crystal & symmetry & theory & result \\
\hline
ScCuPb & P6$_3$mc & LDA (VWN) & electronic DOS in a window of about ±0.2 eV centered on the Fermi energy 0.217 states/eV per atom \\
Nb$_5$W & P4/mmm & LDA & electronic DOS in a window of about ±0.2 eV centered on the Fermi energy 1.226 states/eV per atom \\
Mn$_2$Au$_4$Cu$_3$ & C2/m & r2SCAN & electronic DOS in a window of about ±0.2 eV centered on the Fermi energy 0.281 states/eV per atom; spin polarisation in the vicinity of the Fermi level -4.31 %; maximum local spin moment 4.236 Bohr magnetons \\
Ti$_3$Te$_4$ & R-3m & LDA & electronic DOS in a window of about ±0.2 eV centered on the Fermi energy 0.866 states/eV per atom \\